With r²SCAN with HSE06 band edges, we obtain for a Nb antisite on the Li site in ilmenite-type LiNbO3 in R-3, #148 (remark: further charges may be stable) a (3+/4+) thermodynamic transition level above the valence band edge of 3.82 eV, a (3+/4+) thermodynamic transition level below the conduction band edge of 1.68 eV, a (2+/3+) thermodynamic transition level above the valence band edge of 4.15 eV, a (2+/3+) thermodynamic transition level below the conduction band edge of 1.35 eV, a (+/2+) thermodynamic transition level above the valence band edge of 4.46 eV and a (+/2+) thermodynamic transition level below the conduction band edge of 1.04 eV.
Calculations on orthorhombic AgCrHfS4 in Imma, #74 with r²SCAN + SOC yield a magnetocrystalline anisotropy (MCA) of 0.029 meV per magnetic atom.
With r²SCAN with HSE06 band edges, we obtain for a Ti antisite on the Pb site in tetragonal perovskite PbTiO3 (at the chemical potential limit most favorable to the defect) (remark: further charges may be stable) a formation energy at the VBM for charge state +2 of -1.55 eV and a formation energy at the VBM for charge state +1 of 0.28 eV.
Calculations on monoclinic ordered LaGe0.25Si0.75 in Cm, #8 with r2SCAN meta-GGA yield a distance to the convex hull of 9 meV per atom, a DOS at the Fermi level of 0.64 per eV per atom and an unrenormalised electronic heat capacity coefficient of 3.00 mJ/(mol K²).
With r²SCAN + SOC, we obtain for rhombohedral Y2FeB in R3m, #160 a magnetocrystalline anisotropy constant of 0.11 MJ/m³ and a magnetocrystalline anisotropy (MCA) of 0.058 meV per magnetic atom.
With r2SCAN meta-GGA, we obtain for quartz-type GaAsO4 a one-dimensional rms displacement of Ga atoms at 298 K of 0.090 angstrom, a one-dimensional rms displacement of As atoms at 298 K of 0.085 angstrom and a one-dimensional rms displacement of O atoms at 298 K of 0.114 angstrom.
Calculations on tetragonal YRhAu2 in I4/mmm, #139 with r2SCAN meta-GGA yield an electric field gradient Vzz at Au of 5.52 ×10²¹ V/m² and a ηQ(Au) of 0.00.
With r²SCAN+rVV10, we obtain for germanium (110) deposited on gallium phosphide (110) an interface dipole potential step of -0.02 eV.
Calculations on N vacancy in SrCa2BiN in P4/mmm with HSE06 hybrid DFT (remark: further charges may be stable) yield a (+/2+) thermodynamic transition level above the valence band edge of 0.43 eV, a (+/2+) thermodynamic transition level below the conduction band edge of 0.40 eV, a (0/+) thermodynamic transition level above the valence band edge of 0.83 eV and a (0/+) thermodynamic transition level below the conduction band edge of 0.00 eV.
Calculations on orthorhombic Pb4V2O4(Se2O5)(SeO3)4 in Fdd2, #43 (r2SCAN-optimized structure) with G₀W₀@PBE yield a theoretical energy gap of 4.19 eV.
Calculations on orthorhombic Sr2AgF8 in Immm, #71 with r2SCAN meta-GGA yield a distance to the convex hull of 40 meV per atom.
Calculations on Cs2IrCl5F in I4mm with r²SCAN+rVV10 yield an absolute energy difference between the majority- and minority-spin VBMs of 0.24 eV.
Calculations on electrons as charge carriers in monoclinic Ba5Bi2O10 in Cc, #9 with r²SCAN + SOC yield a peak thermoelectric power factor per relaxation time at room temperature of 3.0 ×10¹⁰ W/(m K² s), a peak thermoelectric power factor per relaxation time at 600 K of 6.2 ×10¹⁰ W/(m K² s) and a peak thermoelectric power factor per relaxation time at 900 K of 7.7 ×10¹⁰ W/(m K² s).
Calculations on tetragonal Mg4CoZn in I4/mcm, #140 with r²SCAN + SOC yield a magnetocrystalline anisotropy constant of -0.21 MJ/m³ and a magnetocrystalline anisotropy (MCA) of -0.15 meV per magnetic atom.
Calculations on p-type transport in tetragonal BaDy2PdO5 in P4/mbm, #127 with HSE06 hybrid DFT yield a thermopower at 900 K for a doping level of 1e+18 cm⁻³ of 858 μV/K, a thermopower at 900 K for a doping level of 1e+19 cm⁻³ of 659 μV/K, a thermopower at 900 K for a doping level of 1e+20 cm⁻³ of 461 μV/K and a thermopower at 900 K for a doping level of 1e+21 cm⁻³ of 263 μV/K.
With HSE06 + SOC, we obtain for BaAl2Te4 in P4/nbm a ni at 900 K of 1.7e+14 cm^-3.